fifth transition state in the aqueous cleavage of the Si-N bond of Si(NH2)3-NHSiH3 (a cluster model of silicon nitride) by H2SO4, 3 further explicit waters, etchant at 1 mol/L, its parts already together, associative path; at this point: H transfer / B3LYP-D4/C-PCM / Si–N distance to the leaving group: 1.888 Å / imaginary frequency (absolute value): 699 cm-1
H2O/Si(111)-(2×2) adatom/rest-atom reconstruction (bare), associative (non-dissociative) adsorption at 0.65 nm⁻² / ωB97M-V//r2SCAN+rVV10 (remark: the same calculation in r2SCAN+rVV10 missed its lab check) / adsorption energy E_ads (negative = exothermic): -0.37 eV
amorphous SiO2 with 1.4 free OH per nm², ligand transfer O* + SO2Cl2 → O-SO2Cl* + Cl*, which hands Cl to a top Si atom (originally bonded to 4 O), simulation cell with a 1.45 nm² cross-section parallel to the surface / rev-vdW-DF2//r2SCAN+rVV10 (remark: not checked against measurements; one patch of a glass that a learned potential made; the site is in a strained three-membered ring; the surface is metastable, as it has a lower form) / E_ads before reaction (negative = bound): -0.53 eV / reaction energy referenced to the separated reactants: -1.15 eV / ΔE (separated reactants → product, best site): -1.30 eV
gas-phase reaction Mo(iPrCp)2H2 → Mo(iPrCp)2 + H2 / PBE0-D3(BJ) (remark: not checked against measurements) / reaction enthalpy at 298 K: 110.2 kJ/mol / reaction entropy at a temperature of 298 K and a pressure of 1 bar: 142 J/(mol K)
monolayer MoTe2 with an adsorbed Mo_5 cluster, most stable configuration found, no reaction with the surface / rev-vdW-DF2 (remark: the same calculation in r2SCAN+rVV10 missed its lab check; an atom lies within the surface; includes the cost of raising sunken adatoms to the surface) / Eb = [n E_adatom/slab − E_cluster/slab − (n − 1) E_slab]/n: 0.01 eV / adatom detachment energy (one atom, final state an isolated adatom): 1.12 eV
the reaction Rh(C2H4)(Cp)* → Rh(C2H4)* + (Cp)* on Rh(111) / rev-vdW-DF2 (remark: this method puts whole depositions too far uphill) / surface reaction energy ΔE, each adsorbate in its own cell: -0.36 eV
the gas-phase abstraction SiH3N(CH3)2 + CH3 → SiH3N(CH2)(CH3) + CH4 / r2SCAN-D4//ωB97X-D3(BJ) / enthalpy of reaction at 298 K: -55.1 kJ/mol
amorphous In-Ga-Zn-O (In:Ga:Zn = 2:2:1), O atom (bonded to 3 In and 1 Ga; 3.41 Å from the defect) at interstitial H (charge -1; as H on metal; nearest metals Ga at 1.5 Å, Ga at 2.5 Å, In at 2.6 Å, In at 3.0 Å and In at 3.1 Å) / r2SCAN meta-GGA (remark: such values missed their lab check; a learned potential made the glass; usually not the lowest form at this charge; includes a lasting rearrangement of the glass) / C_Q(¹⁷O): 2.77 MHz / quadrupolar asymmetry: 0.60
transition state of the gas-phase reaction Ru(C2H5)Cp(CO)2 + B(OH)(OSiH3)2 → Ru(OB(OSiH3)2)Cp(CO)2 + C2H6, singlet path, step 1 of 2; second reactant: a molecular model of boron's hydroxyl; surface modeled: silica / ωB97X-D3(BJ) / length of the Ru–C bond that is cleaved in the reaction: 2.38 Å / Ru-C MBO (bond broken on reaction): 0.50 / length of the H–O bond that is cleaved in the reaction: 1.58 Å / H-O MBO (bond broken on reaction): 0.16 / r(Ru–O) for the bond made in the reaction: 3.00 Å / Ru-O Mayer bond order (bond formed by the reaction): 0.02
organosilicate glass (SiCOH) with CH3/Si = 1 (Si22C22O33H66 model), one H2O molecule / rev-vdW-DF2 on r2SCAN+rVV10 geometries (remark: not checked against measurements; the glass is a bond-switching model; in some cells a lower path may be missing) / energy barrier for permeation from the gas phase to the highest saddle point on the most favourable path through the glass, median across 5 simulation cells: -0.03 eV / median diffusion barrier over 5 cells (highest point on the lowest-barrier path through the glass, relative to the lowest-energy site): 0.48 eV
the reaction cyclo[CCCHCHCH]* → cyclo[CCCCHCH]* + H* on Sc/Si-terminated ScSi(010) (axes c < a < b) / harmonic transition-state theory on RPBE//rev-vdW-DF2 (remark: the barrier may be too low, as DFT didn't follow the whole path) / lg(k_fwd/s⁻¹) at 200 °C: -1.4 / lg(k_fwd/s⁻¹) at 300 °C: 1.0 / lg(k_fwd/s⁻¹) at 400 °C: 2.7 / 300 °C reverse rate constant per site at unit coverages, log10(k/s⁻¹): 2.3
WC (P-6m2), WC-type structure, in tension along [2-1-10], other stresses relaxed / r2SCAN meta-GGA / transverse strain ε⊥ orthogonal to [0001] and the load under an applied tensile strain of 1%: -0.3 % / transverse strain ε⊥ orthogonal to [0001] and the load under an applied tensile strain of 2.5%: -0.8 % / transverse strain ε⊥ orthogonal to [0001] and the load under an applied tensile strain of 5%: -1.5 % / transverse strain ε⊥ orthogonal to [0001] and the load under an applied tensile strain of 7.5%: -2.2 % / transverse strain ε⊥ orthogonal to [0001] and the load under an applied tensile strain of 10%: -2.9 % / transverse strain ε⊥ orthogonal to [0001] and the load under an applied tensile strain of 12.5%: -3.6 %
Cu (Fm-3m, #225), suspended (111)-oriented film, 0.62 nm in thickness,, thickness: 3 atomic layers, top-side adsorbate: ordered H at 9 atoms/nm², temperature: 300 K, transport direction: [10-1] / RPBE on rescaled r2SCAN geometries (remark: not checked against measurements) / Sharvin conductance per unit width with EF shifted by -0.2 eV: 5.99 G₀/nm / Sharvin conductance per unit width with EF shifted by -0.1 eV: 5.56 G₀/nm / Sharvin conductance per unit width with EF shifted by +0.1 eV: 4.94 G₀/nm / Sharvin conductance per unit width with EF shifted by +0.2 eV: 5.69 G₀/nm
substitutional Sb on the Sn site in a freestanding puckered SnS monolayer / rev-vdW-DF2 (remark: a lower bound, as the guest's own compounds aren't counted; not checked against measurements) / neutral defect formation energy under Sn-rich conditions, with μ_Sb referenced to solid Sb: 1.42 eV / neutral defect formation energy under S-rich conditions, with μ_Sb referenced to solid Sb: 0.59 eV
gaseous SiF3(OiPr), name: trifluoro(isopropoxy)silane / CCSD(T)//ωB97X-D3(BJ) (remark: not checked against measurements; the ion is at best metastable; a dipole-bound anion wouldn't show in this basis) / adiabatic electron affinity (AEA): -0.82 eV
monoclinic ZrO2 (P21/c), Se on O's site, on the 4e site with 3 Zr + 1 O neighbours at a mean 2.21 Å / DD-RSH-CAM (remark: a further charge may be stable) / maximum stable charge state: 6 e / lower limit of the stable charge states: -2 e
Mg/Si co-substituted wurtzite GaN with cation-site fractions of 8.33% Mg and 8.33% Si, fully relaxed Ga40Mg4Si4N48 supercell, one special quasi-random structure / r2SCAN+rVV10 (remark: not checked against measurements) / ε⊥^S (static, E ⊥ c): 9.58 / static relative permittivity εr along c at constant strain: 10.59
sapphire (Al2O3), Ir_Al defect, neutral defects, 1 × 10²⁰ cm⁻³, 300 K, RTA / r2SCAN + T-matrix and Boltzmann transport (remark: this method missed its lab check) / phonon frequency at 50% cumulative lattice thermal conductivity: 4.8 THz / phonon mean free path at 50% cumulative thermal conductivity: 26 nm
[MnF(H2O)5]⁺(aq) = [MnF(OH)(H2O)4](aq) + H⁺(aq) / ωB97M-V/C-PCM//B3LYP-D4 with no outer waters and a literature proton hydration energy (remark: the same calculation in ωB97M-V/SMD missed its lab check) / ionisation constant pKa at 25 °C: 12.2
disordered RuO2 layer on Ru(0001), with 3.8 OH per nm² (a model of ruthenium's native oxide), reaction O-H* + Ru(tmm)(CO)3 → O-Ru(CO)3(tmm·H)* (Ru(tmm)(CO)3 = tricarbonyl(trimethylenemethane)ruthenium) at a full inhibitor layer of bis(dimethylamino)dimethylsilane (bound by SiMe2(NMe2)2 + H* → SiC4H12N* + C2H7N; 1.9 per nm²), 1.57 nm² cell, gas at 10 Pa / transition-state theory on optB88-vdW//r2SCAN+rVV10 (remark: not checked against measurements; from a constrained structure, not a true saddle; its electronic state is in doubt; one patch of a glass that a learned potential made; other bonds change too; the product can fall back, so it assumes a further step that takes 1 s; the true top may be higher; with estimated vibrations) / log10 of the net rate per site in s⁻¹ at 150 °C, ignoring competing reactions: -21.9 / log10 of the net rate per site in s⁻¹ at 250 °C, ignoring competing reactions: -20.4 / log10 of the net rate per site in s⁻¹ at 350 °C, ignoring competing reactions: -19.4
IrAl(110) (CsCl structure) capped with a thin layer of melt-quenched Ta, surface cell of 101 Å², layer of 26 atoms/nm², ensemble average over 2 samples / PBEsol + Boltzmann transport (remark: the same calculation in r2SCAN missed its lab check on pure metals; a learned potential made the layer; so thin a layer can crystallize, which makes the result depend on the cell; a wider cell would probably scatter more) / diffuse scattering fraction 1 - p (0 for specular scattering): 0.458 / Δρ·d per surface, thick-film limit, averaged over current directions: 18.70 μΩ cm nm / (ρ_film − ρ0)·t/2 for a thick film with two identical surfaces, j ∥ [001]: 15.82 μΩ cm nm / (ρ_film − ρ0)·t/2 for a thick film with two identical surfaces, j ∥ [1-10]: 21.47 μΩ cm nm
hydroxylated monoclinic HfO2(-111) with terminal and bridging OH densities of 2.3 and 2.3 nm⁻² respectively, band of the Hf-O stretch of OH bonded to Hf (mixed with the motion of the slab's own bonds; torsion of OH bonded to Hf; one mode per cell) at the reacting site before the step O-H* + HfCl4 → O-HfCl3* + HCl, cell covering 1.3 square nanometres / rev-vdW-DF2 / mean bond distance of the stretching bonds: 2.050 Å
amorphous In-Ga-Zn-O (In:Ga:Zn = 3:1:2), In atom (bonded to 6 O; 2.57 Å from the defect) at an O vacancy (charge 0; the missing O was bonded to 3 In; nearest metals In at 1.3 Å, In at 1.9 Å, In at 2.6 Å, In at 3.6 Å and Zn at 3.8 Å) / r2SCAN meta-GGA (remark: not checked against measurements; a learned potential made the glass; with the core hole its sign may differ) / initial-state In 1s core-level shift (CLS) from the mean In binding energy in the defect-free film: 0.52 eV / initial-state In 1s core-level shift (CLS) from the same atom's binding energy in the pristine structure: 0.61 eV
pristine NiAl (110) facet, surface Al atom (bonded to 6 Ni and 4 Al, and to O of the adsorbate; level with the adsorbate-free surface's top heavy atom; one of 2 alike) beside intact adsorbed acetone, θ = 1.08 nm⁻² / r2SCAN+rVV10 / shortest Al-Ni bond distance: 2.44 Å / max. Al-Ni bond distance: 2.76 Å / shortest Al-Al bond distance: 2.79 Å / longest Al–Al bond length: 2.96 Å / d(Al–O_ads): 1.92 Å